Calculations on an isolated Co adatom on Cu(100) whose top layer contains Si at a fraction of 1/4 with transition-state theory on RPBE with r2SCAN+rVV10's prefactor (remark: not checked against measurements; the adatom is metastable, as it's lower once it enters or rearranges the surface; the added element's arrangement is assumed; the prefactor is assumed, and may be tenfold off; only a scale, as the barrier is under 3 kT) yield a rate per path of exchange with a surface atom (25 °C) of 9e+11 s⁻¹, a rate per path of exchange with a surface atom (100 °C) of 1.3e+12 s⁻¹, a rate per path of exchange with a surface atom (250 °C) of 1.9e+12 s⁻¹ and a rate per path of exchange with a surface atom (400 °C) of 2.3e+12 s⁻¹.